compound & symmetry & functional & effective mass of electrons at an angle of 4° to [10−1] [m_e] & effective mass of electrons at an angle of 22° to [101] [m_e] & effective electron mass in the b direction [m_e] \\
\hline
ZnGa$_2$Se$_2$S$_2$ & No. 5 & r2SCAN & 0.20 & 0.21 & 0.25 \\